Calculated properties

We ran DFT-r2SCAN on Cu_Ni at the CSL interface between NiAl(110) and wurtzite AlN(000-1) with N termination of the AlN (one solute atom per 0.93 nm², matched at 8:11 surface cells, rotated by 12.4°, AlN strained by 3.7% and -2.7%) (remark: not checked against measurements; an idealized interface, with no sites tried inside the AlN) and found that its segregation energy from a substitutional site in bulk NiAl (negative if bound) (most stable site) is -0.56 eV.
We ran DFT-PBEsol on substitutional W at the Al site of the Σ5 (210)[001] symmetric tilt grain boundary in CsCl-type NiAl (one solute atom per 0.73 nm²) (remark: not checked against measurements) and found that its segregation energy from a substitutional site in bulk NiAl (negative if bound) (most stable site) is -0.82 eV.
When copper substituting for aluminum at the coincidence interface of NiAl(110) with body-centered cubic tantalum (110) (substituting on the most open Al site, one solute atom per 0.70 nm², matched at 2:3 surface cells, rotated by 0°, Ta strained by 0.1% and 0.1%) is calculated with DFT-r2SCAN (remark: not checked against measurements; an idealized interface, with no sites tried inside the Ta), the segregation energy from a substitutional site in bulk NiAl (negative if bound) is -0.10 eV.